Relaxed structures from a DFT study of N on O's site near the interface of amorphous Al2O3 on amorphous In3GaZn2O8

They can include metastable forms and reference structures, such as a clean host or a free molecule. Learned potentials proposed many of the starting structures, and made any amorphous part.

A periodic cell (Al104Ga20In60NO315Zn40, charge +4, net moment 1 μB), relaxed in HSE06:
540
Lattice="11 11 0 -11 11 0 0 0 26.1985" pbc="T T T"
O 0.345 21.176 0.186
In -2.751 3.469 0.345
O -3.42 9.379 0.304
O 7.523 9.48 0.26
O 0.345 10.023 0.259
In -2.709 14.443 0.355
In 2.58 3.774 0.518
O -5.452 7.127 0.601
O 5.602 7.162 0.649
Zn -4.131 11.162 0.692
Zn -7.431 11.385 0.721
In 2.605 14.722 0.684
Zn 6.833 11.199 0.833
Zn 3.561 11.31 0.75
O -1.81 5.185 0.865
Ga -5.218 16.264 1.009
In 0.071 6.025 1.144
In -1.546 9.054 1.074
O -4.998 14.119 1.134
O -1.686 16.047 1.084
Ga 5.741 16.248 1.073
In 3.484 18.465 1.056
O 1.354 18.835 1.11
In -1.61 20.26 1.069
In 3.558 7.467 1.21
O 5.978 14.171 1.201
In -0.054 17.297 1.196
O 1.39 7.691 1.256
O 3.885 5.213 1.361
O 3.87 16.211 1.448
Zn 0.056 2.625 1.621
Zn -0.03 13.37 1.566
O -7.731 9.753 1.726
O -1.798 2.371 1.789
O 3.326 9.635 1.793
O 3.391 12.994 1.828
O -1.893 13.16 1.796
Zn -9.665 9.797 1.922
O -7.724 13.111 1.892
Zn 1.385 9.675 2.022
O 0.952 4.305 2.287
O -1.59 18.564 2.31
O -1.285 7.351 2.38
O -5.082 11.127 2.373
O 0.794 0.93 2.549
O 1.302 14.455 2.47
Zn -2.499 5.668 2.613
O 8.833 10.594 2.612
O 5.889 11.056 2.562
O 0.894 11.705 2.563
O -2.026 10.313 2.726
O -4.39 16.554 2.692
Zn -2.466 16.637 2.743
O -4.416 5.733 2.752
In -5.649 13.081 2.776
In 5.288 13.121 2.863
O -7.172 7.291 3.114
Zn 4.048 5.075 3.307
O 4.255 7.189 3.26
Ga 2.257 12.802 3.35
Ga -8.684 12.567 3.419
O 0.499 17.457 3.447
Ga -0.552 11.072 3.526
Ga 10.316 11.187 3.518
Zn 4.091 16.234 3.452
Zn -2.155 2.783 3.605
In -6.842 9.423 3.588
In 4.366 9.723 3.589
Zn -2.21 13.567 3.634
O 0.238 20.514 3.572
O 0.294 9.413 3.808
O -1.575 4.621 4.035
In -3.723 10.563 3.983
O 7.109 13.038 3.967
O -1.583 15.353 4.028
Ga -0.838 18.748 4.014
Ga -0.812 7.853 4.086
O -4.955 8.937 4.153
In 7.317 10.763 4.248
O 3.591 11.634 4.185
O -3.936 12.755 4.183
O -6.268 14.493 4.167
Zn 2.214 18.124 4.235
In 6.341 6.899 4.345
O -7.549 11.36 4.265
O 4.682 14.58 4.274
In 0.615 15.454 4.254
In 0.618 4.66 4.364
In -4.48 6.947 4.587
O -1.011 1.519 4.719
O 6.049 9.06 4.665
O -1.023 12.312 4.74
O 1.733 2.644 4.793
O 2.682 5.222 4.793
O 0.526 6.843 4.807
O 2.594 16.327 4.837
Zn 3.14 7.04 4.93
O 1.71 13.643 4.938
O -2.52 18.11 4.85
O -2.439 7.771 4.969
O -8.085 8.687 5.233
O 3.24 8.888 5.307
Zn 1.137 20.49 5.329
Zn 1.377 9.372 5.467
O -4.102 5.053 5.643
O 8.943 10.126 5.554
In -4.739 14.01 5.627
O -4.148 16.023 5.649
In 6.243 13.843 5.704
O -0.145 19.053 5.76
O 4.977 6.776 6.032
In -2.062 16.041 6.003
In 3.152 3.738 6.11
In -2.064 4.801 6.129
O -3.164 10.462 6.064
Zn 3.626 11.535 6.149
Zn -7.445 11.398 6.209
O 6.804 11.706 6.159
In 3.101 14.905 6.179
O 0.047 15.867 6.246
Zn 0.893 1.74 6.332
O -5.742 7.015 6.28
O 0.016 4.623 6.388
Zn 1.088 12.657 6.459
O -6.463 13.152 6.504
O 1.813 10.852 6.645
In 8.986 12.023 6.571
In -1.93 12.06 6.6
O -0.097 8.874 6.735
O 4.393 13.318 6.65
O -2.881 13.945 6.73
Zn 0.132 6.605 6.77
In 4.921 8.638 6.823
O -9.529 10.726 6.768
In -2.144 19.427 6.765
O -2.945 3.017 6.878
In -2.256 8.569 6.973
Zn 0.372 17.595 7.017
In -7.09 8.243 7.134
Zn -5.191 16.477 7.249
Zn -5.076 5.539 7.311
O -1.822 6.502 7.427
O -6.565 10.295 7.514
O -1.703 17.502 7.539
O -0.447 1.824 7.614
O 2.109 2.741 7.642
O 4.506 10.505 7.568
O -0.201 11.987 7.745
O 6.941 8.707 7.754
O 1.933 13.941 7.75
O 1.797 18.8 7.814
O 4.196 4.598 7.973
Ga 0.543 10.177 8.02
O 4.185 15.728 8.034
In -4.561 10.74 8.114
In 6.45 11.026 8.138
Ga 0.963 20.536 8.125
O -3.868 8.757 8.245
O 1.12 6.681 8.542
O -2.757 11.739 8.506
O 8.391 11.488 8.555
In -7.035 13.504 8.646
O -0.783 20.089 8.592
In 3.903 13.623 8.72
O -5.094 12.735 8.839
O -4.161 4.968 8.948
O 4.33 8.099 8.938
In -3.307 13.868 8.884
O -4.2 15.904 8.872
In 0.37 3.069 9.043
O 5.935 12.909 9.013
In 7.744 13.958 8.969
O -1.049 9.54 9.056
Zn -2.271 5.746 9.194
In 0.358 13.987 9.19
Zn -2.341 16.65 9.163
O -6.681 8.107 9.267
O -1.512 14.883 9.312
N 0.23 6.298 9.437
O 1.735 9.694 9.454
Zn 2.474 7.713 9.596
O -1.537 3.942 9.68
In 3.91 10.14 9.698
In 6.516 8.175 9.787
O -9.252 9.735 9.785
Zn 2.216 18.531 9.78
In -7.12 10.108 9.932
O 3.232 12.067 9.885
In 4.777 5.185 9.992
O -7.763 12.085 9.991
In 4.778 16.283 10.019
O 6.022 10.162 10.134
In -4.472 8.261 10.174
Ga -0.879 19.142 10.226
O -5.024 10.333 10.272
In -1.737 11.242 10.255
O -2.547 18.278 10.3
O 1.856 3.717 10.37
Ga -1.004 8.344 10.442
In 9.212 11.251 10.385
O 1.787 14.827 10.416
O -0.183 1.494 10.462
O -2.497 7.263 10.474
O -0.08 12.378 10.46
O 0.418 7.074 10.582
O -6.362 14.244 10.637
O 0.455 17.959 10.568
Zn 1.555 11.424 10.658
Zn -9.57 11.506 10.651
O 4.512 14.345 10.739
O 3.127 6.388 10.944
Zn -5.071 12.571 10.884
O -3.072 12.819 10.915
O 5.91 6.578 11.027
O 7.913 12.844 10.955
Zn 5.897 12.879 11.023
O 3.142 17.352 11.025
O -5.043 6.489 11.207
Ga -7.957 13.703 11.528
O -1.165 20.566 11.465
Ga 2.905 13.909 11.641
O -1.196 9.667 11.709
In 1.313 16.387 11.827
In -1.689 3.054 11.872
In 1.584 5.235 11.907
O 3.584 9.51 11.869
O -7.328 9.53 12.036
Zn -3.186 17.492 12.087
Zn -3.109 6.381 12.185
In -6.581 7.462 12.316
In 4.419 7.51 12.251
O -8.911 12.308 12.313
O 2.111 12.372 12.302
In -1.986 13.896 12.258
O -0.125 4.164 12.445
O -0.278 14.971 12.396
O -3.041 4.539 12.62
O -4.792 8.604 12.602
O -3.173 15.65 12.602
O 6.14 8.577 12.706
Zn 5.483 10.363 12.743
O 5.297 12.238 12.705
O -5.713 12.268 12.686
O 3.059 4.065 12.797
Zn -5.551 10.373 12.816
O 2.806 15.221 12.899
O -0.97 1.484 13.303
Ga -1.108 20.006 13.274
Ga -1.094 9.004 13.425
O -0.981 12.339 13.368
O -2.376 18.672 13.43
O -2.347 7.616 13.532
Ga 0.852 1.458 13.627
In 2.451 9.457 13.648
Ga 0.846 12.454 13.603
O 0.613 8.366 13.733
In -8.579 9.458 13.676
O 0.586 19.411 13.712
O 0.769 16.734 13.918
O 3.4 7.553 13.993
O 3.376 18.524 14.021
O 1.04 5.658 14.074
Al -0.088 15.251 14.116
Al -0.005 4.27 14.195
Ga 5.883 13.03 14.238
Ga -5.106 13.085 14.187
O 5.653 14.879 14.22
Al -3.505 4.209 14.29
O -3.252 13.454 14.284
O -5.324 14.909 14.329
Al -3.529 15.312 14.299
Zn 3.818 4.447 14.442
Zn 3.835 15.493 14.401
O 7.685 13.424 14.493
In -3.93 8.503 14.576
In 7.07 8.537 14.588
O -9.682 10.965 14.583
O 1.353 10.969 14.561
O 0.967 2.911 14.738
O -4.683 10.441 14.668
O 6.323 10.491 14.664
O 0.889 13.917 14.723
O 9.416 9.979 14.796
O -1.583 9.957 14.923
Al 0.701 18.111 14.925
O -1.535 4.53 15.028
Al 0.767 7.1 14.972
O -1.617 15.536 14.962
In 9.137 12.114 15.219
In -1.87 12.091 15.267
O -3.739 5.684 15.363
O -3.745 16.764 15.38
O -7.972 9.368 15.725
O 3.06 9.404 15.713
O -0.843 18.281 15.825
O 4.037 5.799 15.919
O -0.794 7.257 15.855
Al -7.398 7.62 15.869
O -5.396 7.676 15.934
Al 3.635 7.661 15.868
O -5.723 12.598 15.912
O 5.22 12.576 15.945
O 4.03 16.77 15.94
Al -2.047 5.983 15.955
O 5.601 7.71 15.965
Al -2.045 16.973 15.956
O 1.875 17.846 16.181
O 3.025 3.552 16.285
O 1.922 6.929 16.256
Al -9.194 10.529 16.282
Al 1.816 10.536 16.278
Al -4.88 11.062 16.287
Al 6.135 11.074 16.297
O 2.98 14.531 16.283
Al -1.264 19.995 16.276
Al -5.248 5.849 16.406
Al 5.751 5.888 16.43
Al -1.243 8.945 16.369
Al 1.231 2.661 16.519
Al 1.186 13.661 16.483
O -2.938 8.445 16.624
O 8.05 8.527 16.602
O -0.609 2.094 16.679
Al 2.371 5.227 16.706
O -0.648 13.095 16.695
Al 2.348 16.189 16.726
O -3.212 11.44 16.791
O 7.814 11.426 16.787
O -8.937 12.153 16.866
O 1.997 12.163 16.898
O 0.261 20.726 16.933
O 0.653 4.344 17.038
O 0.293 9.715 16.955
Al -6.442 13.889 16.958
Al 4.516 13.878 16.963
O 0.62 15.309 17.076
O -5.264 15.211 17.249
O 5.725 15.177 17.226
Al -1.226 3.603 17.401
O -5.517 9.845 17.39
O 5.487 9.873 17.413
O -2.119 5.179 17.535
Al -4.476 8.27 17.492
Al 6.531 8.31 17.502
Al -1.229 14.585 17.478
O -2.118 16.157 17.518
O 8.045 13.902 17.833
O -7.181 7.753 17.86
O 3.848 7.783 17.877
O -2.975 13.897 17.875
O -4.401 6.409 17.967
O -4.371 17.44 17.987
Al -3.742 4.465 18.112
Al -3.733 15.484 18.137
O -8.425 10.26 18.203
O 2.577 10.286 18.222
Al -6.93 9.406 18.341
Al 7.901 12.246 18.346
Al 4.076 9.433 18.36
Al -3.104 12.236 18.368
O -6.79 13.027 18.435
O 2.538 5.332 18.455
O 4.171 13.049 18.456
O 2.516 16.31 18.474
Al 0.83 9.627 18.689
Al -8.463 12.136 18.691
Al 2.517 12.157 18.72
Al 0.807 20.619 18.666
O 1.423 2.588 18.77
O 1.399 13.581 18.875
Al 2.704 6.99 18.957
Al 2.688 17.969 18.967
Al 1.102 4.393 19.078
Al 1.088 15.378 19.132
O -0.802 3.518 19.194
O 1.324 8.021 19.21
O -4.205 8.547 19.248
O -4.539 11.599 19.192
O 6.454 11.642 19.183
O 1.306 19.005 19.162
O 6.82 8.584 19.257
O -0.862 9.092 19.27
O 9.322 11.899 19.349
O -0.831 14.503 19.263
O -0.858 20.105 19.3
O -1.69 11.89 19.383
Al -0.12 1.865 19.505
O 0.033 5.765 19.499
O -10.217 11.22 19.533
O 0.013 16.755 19.505
O 0.754 11.201 19.604
Al -0.132 12.859 19.596
Al -3.805 6.816 19.692
Al -3.789 17.861 19.709
O -3.52 4.761 19.871
Al -0.346 7.453 19.945
Al -5.943 12.549 19.948
O -3.503 15.771 19.897
Al -0.345 18.455 19.941
Al -1.585 5.064 19.973
O -2.095 6.83 20.047
Al 5.041 12.571 19.955
O -6.485 9.382 20.138
Al -1.58 16.062 20.057
O -2.087 17.833 20.091
O 4.513 9.393 20.155
Al -4.63 9.998 20.302
Al 6.36 10.031 20.297
Al -1.521 10.354 20.267
Al 9.455 10.379 20.261
O -7.646 11.887 20.384
O 3.33 11.902 20.401
O 3.443 6.809 20.546
O 3.413 17.794 20.56
O 1.873 4.311 20.864
O -5.093 6.406 20.871
O 5.941 6.439 20.898
O -5.101 13.868 20.932
O 1.808 15.335 20.947
O 5.856 13.866 20.962
O -3.029 10.19 21.081
O 7.95 10.255 21.077
O 0.446 1.918 21.237
Al -6.193 7.784 21.279
Al 4.816 7.804 21.309
O 0.408 12.9 21.337
Al -4.87 15.683 21.31
Al 6.087 15.66 21.315
Al -10.066 11.208 21.419
O -5.438 11.387 21.416
O 5.53 11.393 21.397
Al -7.232 10.486 21.478
Al 3.776 10.52 21.487
Al 0.928 11.181 21.489
Al 2.957 5.505 21.613
O 2.077 9.834 21.595
O -8.945 9.853 21.554
O 0.169 18.44 21.643
O -1.245 4.686 21.683
O 0.131 7.432 21.668
O 10.393 10.445 21.731
Al 2.928 16.517 21.668
O -0.605 10.371 21.758
O -1.202 15.657 21.752
Al 1.412 3.087 22.036
O -4.848 8.789 21.959
O 6.149 8.833 21.978
Al 1.354 14.104 22.126
O 4.38 4.598 22.198
Al -4.538 12.738 22.231
O 4.332 15.58 22.238
Al 6.421 12.706 22.278
Al 1.713 8.132 22.408
Al 1.691 19.18 22.398
Al 0.132 5.731 22.53
O 3.618 8.236 22.625
O -7.378 8.312 22.57
Al -3.42 9.476 22.641
O 8.105 13.203 22.633
Al 0.146 16.784 22.598
Al 7.548 9.595 22.655
O -2.852 13.17 22.715
O -3.853 4.808 22.823
O 1.901 6.285 22.781
O -3.827 15.795 22.837
O 1.918 17.348 22.843
Al -2.288 3.918 22.875
O -8.205 13.408 22.957
O 2.739 13.376 23.014
Al -2.251 14.918 22.965
O 0.652 4.013 23.258
O -7.06 10.902 23.302
O 3.957 10.905 23.318
Al -0.537 9.914 23.435
O -10.027 11.465 23.438
O 0.696 15.073 23.396
Al -0.546 21.07 23.429
O -2.003 8.792 23.476
O 0.965 11.384 23.466
Al -6.838 14.397 23.477
Al 4.105 14.379 23.524
O -2.023 19.955 23.484
O -3.937 10.949 23.629
O 7.018 11.073 23.608
O -5.406 13.354 23.667
O 5.553 13.368 23.705
O 0.773 8.769 23.91
Al 2.607 11.829 23.89
Al -8.382 11.881 23.857
O -0.948 17.03 23.936
O 0.732 19.864 23.862
O -0.938 5.837 23.965
O 5.039 6.416 24.148
O -5.979 6.451 24.077
Al -4.469 5.705 24.241
Al -6.865 7.902 24.187
Al 4.138 7.864 24.249
Al -2.633 12.177 24.207
Al 8.411 12.404 24.232
Al -4.412 16.737 24.245
Al -5.617 10.751 24.306
Al 5.388 10.779 24.359
Al -1.719 18.457 24.428
O -1.747 3.348 24.518
Al -1.706 7.298 24.458
O -1.22 11.19 24.587
O 9.792 11.356 24.571
O -1.698 14.507 24.617
Al -0.049 3.996 24.844
O -5.604 9.066 24.816
O 5.371 9.077 24.827
O -3.412 18.104 24.841
O -3.416 7.029 24.856
Al 0.021 14.906 24.991
Al 0.472 0.741 25.343
Al 0.468 11.581 25.346
O -6.961 14.385 25.258
O 3.972 14.371 25.306
O 2.82 19.098 25.328
O 2.846 8.017 25.433
O -8.7 11.78 25.546
O -4.477 4.548 25.583
O 2.282 11.602 25.567
O -3.543 12.717 25.628
Al -5.316 13.553 25.572
Al 5.647 13.588 25.624
O -4.383 15.58 25.596
Al 1.034 19.536 25.605
Al 1.075 8.405 25.668
O 7.415 12.756 25.674
O 1.079 4.96 25.849
Al -4.453 8.14 25.804
Al 6.548 8.187 25.809
O -5.835 11.726 25.787
O 0.315 13.296 25.835
O 0.352 2.463 25.855
O -0.69 7.717 25.855
O 5.164 11.727 25.857
O -0.751 18.877 25.857
O 0.974 15.874 26.156
